Computed values

Compound & Space group & Case & Functional & Remark & Result \\
\hline
CaYCu4 & F-43m & - & r²SCAN-L & - & density of states N(E) averaged over approximately E_F ± 0.2 eV 0.574 states/eV per atom \\
rhombohedral MnCdSe2 & R-3m & with the lattice vectors of MnHgSe2 & HSE06 & - & density of states N(E) averaged over approximately E_F ± 0.2 eV 0.304 states/eV per atom; near-E_F spin polarization 58.98 %; largest local magnetic moment (spin contribution) 3.926 Bohr magnetons \\
tetragonal BaPtZn2Ge & I4mm & - & HSE06 & - & density of states N(E) averaged over approximately E_F ± 0.2 eV 0.346 states/eV per atom \\
hcp Cd & P63/mmc & -2.25% uniaxial strain along [11-20] & PBEsol & - & density of states N(E) averaged over approximately E_F ± 0.2 eV 0.271 states/eV per atom; direction-averaged Drude plasma frequency 8.034 eV; orientation-averaged ρλ product 11.52 10⁻¹⁶ Ω m²; axial stress under uniaxial loading (tensile positive) -1.094 GPa \\
trigonal InGa2AsSb2 & P3m1 & (0001) biaxial strain, ε = -1.2% & HSE06 & - & density of states N(E) averaged over approximately E_F ± 0.2 eV 0.041 states/eV per atom \\
hexagonal Y3NiAl5 & P-62m & - & SCAN & - & density of states N(E) averaged over approximately E_F ± 0.2 eV 0.307 states/eV per atom \\
VGa & Cmcm & - & PBEsol & - & density of states N(E) averaged over approximately E_F ± 0.2 eV 0.567 states/eV per atom; average electron speed at the Fermi level 2.713 10⁵ m/s \\
TiCuGe & P4/nmm & on the lattice of ZrCuGe & optB88-vdW & - & density of states N(E) averaged over approximately E_F ± 0.2 eV 0.626 states/eV per atom \\
tetragonal HfZrIn & P4/nmm & - & r²SCAN+SOC & - & density of states N(E) averaged over approximately E_F ± 0.2 eV 0.833 states/eV per atom \\
CoPdNi4 & P3m1 & -1.2% uniaxial strain along [11-20] & HSE06 & doubtful: the cell isn't fully relaxed & density of states N(E) averaged over approximately E_F ± 0.2 eV 0.357 states/eV per atom; near-E_F spin polarization -35.19 %; largest local magnetic moment (spin contribution) 2.267 Bohr magnetons; strain energy per atom 5.149 meV per atom; axial stress under uniaxial loading (tensile positive) 3.050 GPa \\
trigonal Ni2CuAl3 & P-3m1 & with the lattice vectors of Pd2CuAl3 & LDA & - & density of states N(E) averaged over approximately E_F ± 0.2 eV 0.282 states/eV per atom \\
W3Rh5 & Amm2 & - & HSE06 & - & density of states N(E) averaged over approximately E_F ± 0.2 eV 0.585 states/eV per atom; Hill shear modulus 167.5 GPa; aggregate Young's modulus Y (VRH) 429.0 GPa; ν (Hill average) 0.281; polycrystalline P-wave velocity 5.926 km/s; polycrystalline transverse sound velocity 3.273 km/s \\
rhombohedral In2Te3 & R-3c & - & PBEsol & - & density of states N(E) averaged over approximately E_F ± 0.2 eV 0.119 states/eV per atom \\
V4WRu & Cmmm & - & AM05 & - & density of states N(E) averaged over approximately E_F ± 0.2 eV 0.505 states/eV per atom \\
orthorhombic ZrMo3CN & Imm2 & - & vdW-DF-cx & - & density of states N(E) averaged over approximately E_F ± 0.2 eV 0.516 states/eV per atom \\
cubic Mg3ZrAu4 & Im-3m & with the lattice vectors of Mg3ZrIr4 & HSE06 & - & density of states N(E) averaged over approximately E_F ± 0.2 eV 0.418 states/eV per atom \\